Computed values

Compound & Symmetry & Case & Theory & Calculated E$_{g}$ [eV] & observed \\
\hline
monoclinic HfZrSeS$_{5}$ & Pm & - & hybrid DFT (HSE06) & 1.81 & - \\
cubic TiP (titanium phosphide) & Fm$\bar{3}$m & ISPIN = 1 & DFT (r2SCAN) & 0.00 & - \\
tetragonal Zn$_{2}$SnSe$_{4}$ & I$\bar{4}$2m & - & hybrid DFT (HSE06) & 1.99 & - \\
tetragonal BaZrO$_{3}$ (barium zirconate) & I4/mcm & - & hybrid DFT (HSE06) & 4.70 & BaZrO3 (cubic perovskite, Pm-3m): band gap 5.3 eV \\
Cs8Cd8In7TiF48 & P-1 & - & hybrid DFT (HSE06) & 1.99 & - \\
orthorhombic In$_{4}$S$_{3}$ & Pnnm & - & hybrid DFT (HSE06) & 1.03 & - \\
orthorhombic GaAlO$_{2}$ & Ima2 & - & hybrid DFT (HSE06) & 2.09 & - \\
wurtzite InSb & P63mc & - & r2SCAN+rVV10 & 0.13 & InSb (zincblende, F-43m): band gap 0.18 eV (298 K) \\